At the DFT (r2SCAN) level, Be4CrN4 [P63mc] shows a theoretical density of 3.68 g cm⁻³, an energy above the convex hull of competing phases of 114 meV per atom and a cohesive energy per atom of 5.17 eV/atom.
At the DFT (r2SCAN) level, fergusonite LaNbO4 [C2/c] shows a theoretical density of 5.85 g cm⁻³, an energy above the convex hull of competing phases of -84 meV per atom and a cohesive energy per atom of 7.05 eV/atom. Measurements on it find a density of 5.906 g/cm³ (monoclinic, powder, X-ray density, XRD unit cell).
According to DFT (r2SCAN), Ni$_6$RhO$_8$ [Fm-3m, #225] has a theoretical density of 6.68 g cm⁻³, a cohesive energy per atom of 4.81 eV/atom and an electronic DOS g(E$_F$) of 0.275 per eV per atom.
At the DFT (r2SCAN) level, HfNiPd [P4/nmm] shows a theoretical density of 12.34 g cm⁻³, an energy above the convex hull of competing phases of 85 meV per atom, a cohesive energy per atom of 5.62 eV/atom and an electronic DOS g(E$_F$) of 0.67 per eV per atom.
According to r²SCAN+rVV10, Ca$_3$PbSnAs$_2$Se$_2$ [R-3m, #166] has a theoretical density of 5.16 g cm⁻³ and a cohesive energy per atom of 4.13 eV/atom.
According to DFT (r2SCAN), MgMn$_2$Rh$_4$Hg$_2$H [I4/mmm, #139] has a theoretical density of 10.83 g cm⁻³, a cohesive energy per atom of 3.59 eV/atom and an electronic DOS g(E$_F$) of 0.563 per eV per atom.
At the DFT (r2SCAN) level, Ni16GaSi31H [R3m] (no spin) shows a theoretical density of 4.99 g cm⁻³, a cohesive energy per atom of 4.89 eV/atom and an electronic DOS g(E$_F$) of 0.233 per eV per atom.
At the r²SCAN+rVV10 level, SnS$_2$ [I-42d, #122] shows a theoretical density of 3.75 g cm⁻³, an energy above the convex hull of competing phases of 108 meV per atom and a cohesive energy per atom of 3.62 eV/atom. Experiment gives SnS2 (P-3m1) a cohesive energy of 3.49 eV per atom (heats of formation). Experiment gives SnS2 (hexagonal, P-3m1) a density of 4.5 g/cm³.